compound & symmetry & method & result \\
\hline
SrCa & P4/mmm & r2SCAN & real dielectric function ε1(633 nm) -8.9; imaginary part of the dielectric function at 633 nm 4.2 \\
MnNiPd₆ & P4/mmm, tetragonal & r²SCAN + spin-orbit coupling & magnetocrystalline anisotropy K 0.25 MJ/m³; MAE 0.091 meV per magnetic atom; spin part of the magnetisation 0.71 T \\
Li₃Y₂MnS₆ & P1̄, triclinic & r2SCAN & effective mass of holes at an angle of 11° to [11̄1] 0.60 m0; hole mass mh at 19° off the b-axis 3.5 m0; effective mass of holes at an angle of 11° to [101̄] 5.0 m0 \\
Li2IrCuH6 & P-3m1 & HSE06 & calculated energy gap 2.3 eV \\